Computed values

When WCl5 + CH3CH(CH3)OH → W(CH3CH(CH3)O)Cl4 + HCl (protonolysis, gas phase) is calculated with ωB97M-V//ωB97X-D3(BJ), the Eckart tunnelling correction κ for the highest-energy TS at 100 °C is 1, the Eckart tunnelling correction κ for the highest-energy TS at 200 °C is 1, the Eckart tunnelling correction κ for the highest-energy TS at 300 °C is 1 and the Eckart tunnelling correction κ for the highest-energy TS at 400 °C is 1.
We ran r²SCAN-D4//ωB97X-D3(BJ) on gaseous Rh(OAc) (name: (acetato)rhodium) (remark: the singlet is spin-contaminated, so the true gap may differ much) and found that its electronic energy difference (singlet minus triplet) is 0.33 eV.
We ran ωB97M(2)//PBE0-D3(BJ) on the gas-phase reaction TiF4(C2H4) → TiF4 + C2H4 (remark: not checked against measurements; a ligand is only loosely held) and found that its bond dissociation enthalpy, ΔH_298 is 13.3 kJ/mol.
When a free-standing (100) slab of cubic (Fm-3m) HfO2 with 4 cation layers (zero adsorbate coverage) is calculated with r²SCAN+rVV10 (remark: not checked against measurements), the energy of the uncleaved crystal above the bulk monoclinic phase (space group P21/c) is 203.1 meV per cation.